Calculated properties

γ-MgH2 (space group Pbcn), Sc on Mg's site by the study of a defect in HSE06 (on r²SCAN's structures) -> HSE06 acceptor ionisation energy of the defect, measured from the top of the valence band 4.62 eV, HSE06 ionization energy of the deepest defect level, measured from the nearer band edge 1.40 eV, donor charge transition level below the conduction band edge in HSE06 1.40 eV
La2I3Br3 (space group P-6), interstitial H by the study of a defect in HSE06 (on r²SCAN+rVV10's structures) -> HSE06 acceptor ionisation energy of the defect, measured from the top of the valence band 2.29 eV, HSE06 ionization energy of the deepest defect level, measured from the nearer band edge 1.48 eV, interstitial H donor level below the CBM (HSE06) 1.48 eV